Task: estimate the PBEsol result for TaNb$_3$N$_4$ (No. 25).
Answer: near-Fermi-level density of states (DOS, window half-width ≈ 0.4 eV) 0.112 states/eV per atom and ΔE relative to the Fmm2 configuration -0.112 meV/atom

Q: What does PBEsol give for HfW$_3$C$_2$ (No. 194) (-2% (0001) biaxial strain)?
A: The out-of-plane strain ε$_⊥$ for the (0001) orientation is 1.902 %.